Relaxed structures from a DFT study of SiH3Cl adsorbed on Sc/Si-terminated ScSi(010) (axes c < a < b)

They can include metastable forms and reference structures, such as a clean host or a free molecule. Learned potentials proposed many of the starting structures, and made any amorphous part.

A slab (ClH3Sc32Si33), relaxed in rev-vdW-DF2 with the first 32 atoms held:
69
Lattice="10.8048 0 0 -0.896 10.7675 0 0 0 25" pbc="T T F"
Sc 0.619 0.673 6
Sc 6.022 0.673 6
Sc 3.096 3.365 6
Sc 8.499 3.365 6
Sc 0.171 6.057 6
Sc 5.574 6.057 6
Sc 2.648 8.749 6
Sc 8.051 8.749 6
Si 3.321 0.673 6.562
Si 8.723 0.673 6.562
Si 0.395 3.365 6.562
Si 5.798 3.365 6.562
Si 2.873 6.057 6.562
Si 8.275 6.057 6.562
Si -0.053 8.749 6.562
Si 5.35 8.749 6.562
Si 4.559 2.019 8.182
Si 9.961 2.019 8.182
Si 1.634 4.711 8.182
Si 7.036 4.711 8.182
Si 4.111 7.403 8.182
Si 9.514 7.403 8.182
Si 1.186 10.095 8.182
Si 6.588 10.095 8.182
Sc 1.858 2.019 8.744
Sc 7.26 2.019 8.744
Sc 4.335 4.711 8.744
Sc 9.738 4.711 8.744
Sc 1.41 7.403 8.744
Sc 6.812 7.403 8.744
Sc 3.887 10.095 8.744
Sc 9.289 10.095 8.744
Sc 9.975 2.001 10.91
Sc 7.016 4.723 10.909
Sc 4.125 7.393 10.945
Sc 1.175 10.108 10.945
Sc 4.53 2.024 10.95
Sc 1.662 4.709 10.951
Sc 9.509 7.431 10.951
Sc 6.596 10.066 10.95
Si 7.212 1.967 11.427
Si 9.782 4.759 11.435
Si 1.849 2.035 11.543
Si 4.34 4.697 11.537
Si 1.41 7.402 11.497
Si 6.829 7.395 11.543
Si 3.886 10.093 11.49
Si 9.275 10.099 11.538
Si 8.49 3.357 12.777
Si 0.625 0.666 13.149
Si 6.013 0.663 13.136
Si 0.187 6.074 13.148
Si 5.566 6.062 13.149
Si 3.103 3.365 13.228
Si 2.649 8.749 13.16
Si 8.051 8.755 13.228
Sc 3.328 0.663 13.602
Sc 2.87 6.066 13.603
Sc -0.043 8.746 13.603
Sc 5.339 8.755 13.602
Sc 8.726 0.84 13.717
Sc 0.216 3.35 13.723
Sc 5.964 3.381 13.717
Sc 8.276 5.879 13.722
H 9.832 2.268 15.037
H 7.299 4.605 15.043
H 7.592 2.381 15.204
Si 8.678 3.561 15.293
Cl 8.713 3.595 17.456

A slab (ClH3Sc32Si33), relaxed in rev-vdW-DF2 with the first 32 atoms held:
69
Lattice="10.8048 0 0 -0.896 10.7675 0 0 0 25" pbc="T T F"
Sc 0.619 0.673 6
Sc 6.022 0.673 6
Sc 3.096 3.365 6
Sc 8.499 3.365 6
Sc 0.171 6.057 6
Sc 5.574 6.057 6
Sc 2.648 8.749 6
Sc 8.051 8.749 6
Si 3.321 0.673 6.562
Si 8.723 0.673 6.562
Si 0.395 3.365 6.562
Si 5.798 3.365 6.562
Si 2.873 6.057 6.562
Si 8.275 6.057 6.562
Si -0.053 8.749 6.562
Si 5.35 8.749 6.562
Si 4.559 2.019 8.182
Si 9.961 2.019 8.182
Si 1.634 4.711 8.182
Si 7.036 4.711 8.182
Si 4.111 7.403 8.182
Si 9.514 7.403 8.182
Si 1.186 10.095 8.182
Si 6.588 10.095 8.182
Sc 1.858 2.019 8.744
Sc 7.26 2.019 8.744
Sc 4.335 4.711 8.744
Sc 9.738 4.711 8.744
Sc 1.41 7.403 8.744
Sc 6.812 7.403 8.744
Sc 3.887 10.095 8.744
Sc 9.289 10.095 8.744
Sc 4.574 2.029 10.929
Sc 9.962 2.022 10.935
Sc 7.035 4.718 10.933
Sc 4.099 7.413 10.941
Sc 9.514 7.387 10.947
Sc 1.199 10.075 10.92
Sc 6.586 10.106 10.945
Sc 1.619 4.711 10.958
Si 1.873 2.025 11.481
Si 7.262 2.023 11.502
Si 4.322 4.718 11.49
Si 9.745 4.709 11.526
Si 1.396 7.396 11.543
Si 6.809 7.414 11.498
Si 3.891 10.102 11.509
Si 9.279 10.068 11.463
Si 0.649 0.614 12.958
Si 3.089 3.386 13.138
Si 8.469 3.394 13.109
Si 8.052 8.766 13.147
Si 6.041 0.684 13.167
Si 0.166 6.019 13.215
Si 5.561 6.067 13.156
Si 2.655 8.752 13.16
Sc 3.306 0.701 13.631
Sc 5.784 3.376 13.579
Sc 2.873 6.054 13.609
Sc 8.252 6.071 13.587
Sc 5.358 8.757 13.591
Sc 8.822 0.751 13.664
Sc -0.057 8.797 13.723
Sc 0.333 3.095 13.835
H 9.979 1.835 14.953
H 3.009 0.918 15.659
Si 1.521 1.465 15.787
Cl -0.149 10.051 16.066
H 1.677 1.628 17.29

A slab (ClH3Sc32Si33), relaxed in rev-vdW-DF2 with the first 32 atoms held:
69
Lattice="10.8048 0 0 -0.896 10.7675 0 0 0 25" pbc="T T F"
Sc 0.619 0.673 6
Sc 6.022 0.673 6
Sc 3.096 3.365 6
Sc 8.499 3.365 6
Sc 0.171 6.057 6
Sc 5.574 6.057 6
Sc 2.648 8.749 6
Sc 8.051 8.749 6
Si 3.321 0.673 6.562
Si 8.723 0.673 6.562
Si 0.395 3.365 6.562
Si 5.798 3.365 6.562
Si 2.873 6.057 6.562
Si 8.275 6.057 6.562
Si -0.053 8.749 6.562
Si 5.35 8.749 6.562
Si 4.559 2.019 8.182
Si 9.961 2.019 8.182
Si 1.634 4.711 8.182
Si 7.036 4.711 8.182
Si 4.111 7.403 8.182
Si 9.514 7.403 8.182
Si 1.186 10.095 8.182
Si 6.588 10.095 8.182
Sc 1.858 2.019 8.744
Sc 7.26 2.019 8.744
Sc 4.335 4.711 8.744
Sc 9.738 4.711 8.744
Sc 1.41 7.403 8.744
Sc 6.812 7.403 8.744
Sc 3.887 10.095 8.744
Sc 9.289 10.095 8.744
Sc 4.544 2.009 10.929
Sc 9.962 2.016 10.934
Sc 1.636 4.7 10.945
Sc 7.024 4.73 10.92
Sc 4.122 7.392 10.941
Sc 9.512 7.418 10.947
Sc 1.187 10.088 10.933
Sc 6.603 10.094 10.958
Si 1.856 2.015 11.502
Si 7.245 2.012 11.48
Si 4.331 4.703 11.509
Si 9.748 4.737 11.463
Si 1.413 7.391 11.498
Si 6.826 7.409 11.543
Si 3.9 10.087 11.49
Si 9.282 10.097 11.527
Si 8.469 3.423 12.958
Si 0.65 0.644 13.109
Si 6.03 0.651 13.138
Si 0.17 6.039 13.147
Si 3.077 3.353 13.166
Si 5.568 6.053 13.16
Si 2.661 8.738 13.156
Si 8.056 8.786 13.215
Sc 3.335 0.662 13.579
Sc 5.812 3.337 13.63
Sc 2.864 6.048 13.591
Sc -0.03 8.734 13.588
Sc 5.349 8.751 13.608
Sc 0.297 3.286 13.663
Sc 8.278 6.008 13.724
Sc 8.786 0.94 13.832
H 9.944 2.2 14.947
H 6.104 3.115 15.656
Si 7.595 2.567 15.785
Cl 8.363 4.75 16.065
H 7.436 2.403 17.287

A slab (ClH3Sc32Si33), relaxed in rev-vdW-DF2 with the first 32 atoms held:
69
Lattice="10.8048 0 0 -0.896 10.7675 0 0 0 25" pbc="T T F"
Sc 0.619 0.673 6
Sc 6.022 0.673 6
Sc 3.096 3.365 6
Sc 8.499 3.365 6
Sc 0.171 6.057 6
Sc 5.574 6.057 6
Sc 2.648 8.749 6
Sc 8.051 8.749 6
Si 3.321 0.673 6.562
Si 8.723 0.673 6.562
Si 0.395 3.365 6.562
Si 5.798 3.365 6.562
Si 2.873 6.057 6.562
Si 8.275 6.057 6.562
Si -0.053 8.749 6.562
Si 5.35 8.749 6.562
Si 4.559 2.019 8.182
Si 9.961 2.019 8.182
Si 1.634 4.711 8.182
Si 7.036 4.711 8.182
Si 4.111 7.403 8.182
Si 9.514 7.403 8.182
Si 1.186 10.095 8.182
Si 6.588 10.095 8.182
Sc 1.858 2.019 8.744
Sc 7.26 2.019 8.744
Sc 4.335 4.711 8.744
Sc 9.738 4.711 8.744
Sc 1.41 7.403 8.744
Sc 6.812 7.403 8.744
Sc 3.887 10.095 8.744
Sc 9.289 10.095 8.744
Sc 9.982 2.008 10.92
Sc 1.649 4.712 10.947
Sc 7.033 4.71 10.935
Sc 4.104 7.404 10.932
Sc 9.502 7.404 10.945
Sc 1.175 10.106 10.941
Sc 6.58 10.079 10.929
Sc 4.558 2.034 10.958
Si 1.864 2.033 11.542
Si 7.255 2.003 11.48
Si 4.337 4.704 11.525
Si 9.763 4.724 11.463
Si 1.398 7.405 11.498
Si 6.808 7.401 11.502
Si 3.879 10.107 11.49
Si 9.282 10.091 11.509
Si 8.56 3.34 12.958
Si 6 0.679 13.138
Si 0.154 6.055 13.147
Si 5.542 6.085 13.109
Si 0.616 0.667 13.16
Si 3.134 3.373 13.214
Si 8.041 8.729 13.166
Si 2.637 8.761 13.156
Sc 3.324 0.673 13.609
Sc 8.695 0.685 13.631
Sc 2.856 6.078 13.587
Sc -0.061 8.741 13.591
Sc 5.338 8.762 13.579
Sc 0.348 3.365 13.724
Sc 8.205 5.952 13.664
Sc 6.061 3.45 13.834
H 7.219 4.711 14.95
H 8.45 0.96 15.658
Si 7.78 2.4 15.785
Cl 9.899 3.348 16.063
H 7.635 2.235 17.289

A slab (ClH3Sc32Si33), relaxed in rev-vdW-DF2 with the first 32 atoms held:
69
Lattice="10.8048 0 0 -0.896 10.7675 0 0 0 25" pbc="T T F"
Sc 0.619 0.673 6
Sc 6.022 0.673 6
Sc 3.096 3.365 6
Sc 8.499 3.365 6
Sc 0.171 6.057 6
Sc 5.574 6.057 6
Sc 2.648 8.749 6
Sc 8.051 8.749 6
Si 3.321 0.673 6.562
Si 8.723 0.673 6.562
Si 0.395 3.365 6.562
Si 5.798 3.365 6.562
Si 2.873 6.057 6.562
Si 8.275 6.057 6.562
Si -0.053 8.749 6.562
Si 5.35 8.749 6.562
Si 4.559 2.019 8.182
Si 9.961 2.019 8.182
Si 1.634 4.711 8.182
Si 7.036 4.711 8.182
Si 4.111 7.403 8.182
Si 9.514 7.403 8.182
Si 1.186 10.095 8.182
Si 6.588 10.095 8.182
Sc 1.858 2.019 8.744
Sc 7.26 2.019 8.744
Sc 4.335 4.711 8.744
Sc 9.738 4.711 8.744
Sc 1.41 7.403 8.744
Sc 6.812 7.403 8.744
Sc 3.887 10.095 8.744
Sc 9.289 10.095 8.744
Sc 9.981 2.001 10.912
Sc 7.019 4.727 10.909
Sc 4.133 7.382 10.949
Sc 1.163 10.116 10.95
Sc 4.528 2.023 10.956
Sc 1.669 4.709 10.951
Sc 9.507 7.434 10.956
Sc 6.593 10.06 10.951
Si 7.209 1.962 11.42
Si 9.79 4.766 11.42
Si 1.417 7.412 11.481
Si 3.879 10.086 11.481
Si 1.846 2.04 11.55
Si 4.349 4.693 11.553
Si 6.832 7.391 11.553
Si 9.268 10.105 11.55
Si 8.496 3.368 12.751
Si 5.994 0.638 13.116
Si 0.204 6.088 13.116
Si 0.602 0.689 13.176
Si 3.093 3.365 13.234
Si 5.599 6.033 13.184
Si 2.65 8.748 13.155
Si 8.05 8.752 13.234
Sc 3.32 0.659 13.601
Sc 2.875 6.071 13.6
Sc 5.336 8.745 13.6
Sc -0.038 8.751 13.601
Sc 8.681 0.851 13.716
Sc 5.998 3.331 13.729
Sc 0.214 3.392 13.716
Sc 8.326 5.86 13.729
H 7.3 2.178 15.026
H 9.584 4.659 15.025
H 9.54 2.407 15.079
Si 8.325 3.525 15.266
Cl 8.441 3.419 17.413
